We ran HSE06 on the (110) surface of barium strontium sulfide BaSr3S4 (P4/mmm, #123) (film thickness 12.2 Å) and found that its E_vac − E_VBM is 4.93 eV.